Simulation summary

[rev-vdW-DF2] clean (110) surface of tungsten, band of the Mo-O stretch of O bonded to Mo and two W (mixed with the symmetric W-O stretch of O bonded to Mo and two W; one mode per cell) at the reacting site before the step MoO2Cl* → MoO2* + Cl* (earlier: MoO2Cl2 dissociates at its bond to Cl), 1.1 nm² surface cell (remark: not checked against measurements; other bonds also changed, which the equation doesn't show): IR intensity per cell from the dynamic dipole normal to the surface = 0.0 km/mol
[rev-vdW-DF2] SiO2(101) (α-cristobalite, 4.9 single silanols/nm²), band of the O-H stretch of weakly hydrogen-bonded OH bonded to Si (the higher in wavenumber of 2 such; 2 modes per cell) at the reacting site before the step O-H* + Hf(OEt)4 → O-Hf(OEt)3* + EtOH, 1.6 nm² surface cell (remark: not checked against measurements): IR intensity per cell from the dynamic dipole normal to the surface = 6.0 km/mol
[GGA-PBEsol] Si(110) slab with H atoms on the remaining surface sites, band of the Si-Si stretch of SiH2 bonded to two Si (mixed with the Si-Si stretch of SiH3 bonded to Si; one mode per cell) at the reacting site before the step Si2H5* → SiH* + SiH4(g) (at two bonded surface atoms (Si-Si2H5 and Si-H)), 1.3 nm² surface cell (remark: not checked against measurements; less sure, as it couples to atoms that were held; rough, from few k-points): in-plane infrared intensity Ix + Iy per cell = 11 km/mol
[GGA-PBEsol] bare InP(110), band of the Hf-P stretch of P bonded to Hf and three In (mixed with the symmetric Hf-Cl stretch of Cl bonded to Hf and In; motion of the slab's own bonds; one mode per cell) at the reacting site after the step HfCl4 → HfCl3* + Cl*, 1.5 nm² surface cell (remark: not checked against measurements; the product may have lower forms): IR intensity per cell from the dynamic dipole normal to the surface = 2.9 km/mol
[GGA-PBEsol] clean (111) surface of rhodium, band of the W-Cl stretch of Cl bonded to W (one mode per cell) at the reacting site after the step WCl5 → WCl4* + Cl*, 1.0 nm² surface cell (remark: not checked against measurements; the product may have lower forms): IR intensity per cell from the dynamic dipole normal to the surface = 18 km/mol
[r²SCAN+rVV10] hydroxylated α-Al2O3(0001), with 15.3 bridging OH per nm², band of the bend of OH bonded to two Al (the highest in wavenumber of 3 such; 2 modes per cell) at the reacting site after the step O-H* + (O)2HfCl2* → (O)3HfCl* + HCl (earlier: HfCl4 binds at O-H and loses Cl as HCl, then the grafted group loses Cl as HCl to another O-H), 1.4 nm² cell (remark: not checked against measurements; the product may have lower forms): IR intensity per cell from the dynamic dipole normal to the surface = 6.6 km/mol
[GGA-PBEsol] hydroxylated MgO(111), with 13.1 bridging OH per nm², band of the umbrella of CH3 bonded to N (6 modes per cell) at the reacting site after the step O-H* + Hf(NMe2)4 → O-Hf(NMe2)3* + HNMe2, 0.9 nm² surface cell (remark: not checked against measurements; the product may have lower forms; rough, from few k-points): in-plane infrared intensity Ix + Iy per cell = 21 km/mol
[r²SCAN+rVV10] a-InGaZnO4 terminated by OH at an areal density of 6.9 nm⁻², band of the Al-O stretch of O bonded to Al, Ga and In (mixed with the In-O stretch of O bonded to Al, Ga and In; one mode per cell) at the reacting site before the step O-AlMe(OiPr)* + H2O → O-Al(OH)(OiPr)* + CH4 (earlier: AlMe2(OiPr) monomer binds at O-H and loses Me as CH4), 1.2 nm² surface cell (remark: not checked against measurements; one small patch, and a learned potential made the glass): IR intensity per cell from the dynamic dipole normal to the surface = 18 km/mol
[r²SCAN+rVV10] Ge(001)-(2×1) surface terminated with hydrogen except at the reaction site, band of the bend of GeH bonded to two Ge (the lower in wavenumber of 2 such; one mode per cell) at the reacting site after the step GeH3* → GeH* + H2(g) (at the two atoms of one dimer (Ge-GeH3 and Ge-H)), 2.6 nm² surface cell (remark: not checked against measurements; the product may have lower forms): IR intensity per cell from the dynamic dipole normal to the surface = 0.2 km/mol
[r²SCAN+rVV10] (0001)-oriented β-Si3N4 with 6.0 NH2 and 6.0 NH surface species per nm², band of the symmetric N-H stretch of NH2 bonded to Hf (one mode per cell) at the reacting site before the step N-HfCl2(NH2)* + NH3 → N-HfCl(NH2)2* + HCl (earlier: HfCl4 binds at N-H and loses Cl as HCl, then NH3 replaces the grafted group's Cl with NH2, releasing HCl), 1.5 nm² surface cell (remark: not checked against measurements): IR intensity per cell from the dynamic dipole normal to the surface = 0.0 km/mol
[r²SCAN+rVV10] clean (110) surface of molybdenum, band of the up-and-down vibration of H bonded to three Mo (mixed with the in-plane vibration of H bonded to three Mo; one mode per cell) at the reacting site before the step C5H5* + H* → CpH (earlier: CpH dissociates at a bond to H), 1.1 nm² surface cell (remark: not checked against measurements): IR intensity per cell from the dynamic dipole normal to the surface = 0.9 km/mol
[GGA-PBEsol] bare GaAs(110), band of the symmetric C-H stretch of CH3 bonded to Si (3 modes per cell) at the reacting site after the step SiMe3(NMe2) → SiMe3* + NMe2*, 1.4 nm² surface cell (remark: not checked against measurements; the product may have lower forms; rough, from few k-points): in-plane infrared intensity Ix + Iy per cell = 46 km/mol
[GGA-PBEsol] hydroxylated (001) surface of monoclinic HfO2 with 7.6 bridging OH groups per nm², band of the Mo-O stretch of O bonded to Hf and Mo (one mode per cell) at the reacting site before the step O-H* + O-MoO2Cl* → (O)2MoO2* + HCl (earlier: MoO2Cl2 binds at O-H and loses Cl as HCl), 1.1 nm² surface cell (remark: not checked against measurements): IR intensity per cell from the dynamic dipole normal to the surface = 25 km/mol
[rev-vdW-DF2] AlN(0001) slab with its topmost Al atoms present as 75% Al–NH2 and 25% Al–NH3, band of the wag of NH2 bonded to Al (mixed with the torsion of NH3 bonded to Al; torsion of NH2 bonded to Al; the 4th highest in wavenumber of 4 such; 2 modes per cell), 1.0 nm² surface cell (remark: not checked against measurements; the slab has an unscreened polarization field): IR intensity per cell from the dynamic dipole normal to the surface = 0.0 km/mol
[GGA-PBEsol] Si0.5Ge0.5(100), with OH on each dimer's Si and H on its Ge, on alternate sides of the row, band of the Hf-O stretch of O bonded to Hf and Si (mixed with the motion of the slab's own bonds; one mode per cell) at the reacting site after the step O-H* + Hf(NMe2)4 → O-Hf(NMe2)3* + HNMe2, 1.2 nm² surface cell (remark: not checked against measurements; one random arrangement of the alloy; the product may have lower forms; rough, from few k-points): in-plane infrared intensity Ix + Iy per cell = 11 km/mol
[r²SCAN+rVV10] bare Cu(111), band of the antisymmetric Cu-O stretch of O bonded to three Cu (2 modes per cell) at the reacting site after the step MoO2Cl2 → MoOCl2* + O*, 0.9 nm² cell (remark: not checked against measurements; the product may have lower forms): IR intensity per cell from the dynamic dipole normal to the surface = 0.0 km/mol
[r²SCAN+rVV10] clean (0001) surface of ruthenium, band of the C-H stretch of CH3 bonded to N (mixed with the antisymmetric C-H stretch of CH3 bonded to N; the 3rd highest in wavenumber of 7 such; one mode per cell) at the reacting site after the step Ta(NMe2)5 → Ta(NMe2)4* + NMe2*, 1.0 nm² surface cell (remark: not checked against measurements; the product may have lower forms): IR intensity per cell from the dynamic dipole normal to the surface = 16 km/mol
[r²SCAN+rVV10] bare monoclinic ZrO2 (-111) slab, band of the antisymmetric Zr-O stretch of O bonded to Hf and three Zr (mixed with the Zr-O stretch of O bonded to Hf and two Zr; one mode per cell) at the reacting site after the step HfCl3* → HfCl2* + Cl* (earlier: HfCl4 dissociates at its bond to Cl), 1.3 nm² surface cell (remark: not checked against measurements; the product may have lower forms; less sure, as it couples to atoms that were held): IR intensity per cell from the dynamic dipole normal to the surface = 0.5 km/mol
[rev-vdW-DF2] bare GaN(10-10), band of the umbrella of CH3 bonded to N (the lower in wavenumber of 2 such; one mode per cell) at the reacting site after the step SiMe3(NMe2) → SiMe3* + NMe2*, 1.0 nm² surface cell (remark: not checked against measurements; the product may have lower forms): IR intensity per cell from the dynamic dipole normal to the surface = 0.0 km/mol
[GGA-PBEsol] clean (111) surface of iridium, band of the antisymmetric Co-C stretch of CH bonded to two C and Co (2 modes per cell) at the reacting site after the step CoCp(CO)2 → Co(C5H5)(CO)* + CO*, 1.0 nm² surface cell (remark: not checked against measurements; the product may have lower forms): IR intensity per cell from the dynamic dipole normal to the surface = 1.0 km/mol
[r²SCAN+rVV10] (0001)-oriented hexagonal La2O3 with a hydroxylated surface (OH coverage: 10.0 nm⁻²), band of the O-H stretch of OH bonded to three La (7 modes per cell), 1.2 nm² surface cell (remark: not checked against measurements; one of several forms of this termination): IR intensity per cell from the dynamic dipole normal to the surface = 42 km/mol
[GGA-PBEsol] clean (111) surface of aluminum, band of the antisymmetric Mo-F stretch of F bonded to Al and Mo (mixed with the motion of the slab's own bonds; 2 modes per cell) at the reacting site after the step MoF6 → MoF5* + F*, 1.1 nm² surface cell (remark: not checked against measurements; the product may have lower forms; less sure, as it couples to atoms that were held): IR intensity per cell from the dynamic dipole normal to the surface = 0.5 km/mol